{"compound": "InGaZnO4 (amorphous, quench rate = 270 K/ps)", "system": "O atom (bonded to 2 In and 1 Ga; 3.09 Å from the defect) at an O vacancy (charge 0; the missing O was bonded to 1 In and 2 Ga; nearest metals Ga at 1.4 Å, Ga at 1.5 Å, In at 2.3 Å, In at 3.3 Å and In at 3.7 Å)", "method": "LAK on r²SCAN geometries", "remark": "such values missed their lab check; a learned potential made the glass; includes a lasting rearrangement of the glass", "oxygen-17 quadrupolar coupling C_Q [MHz]": 4.79}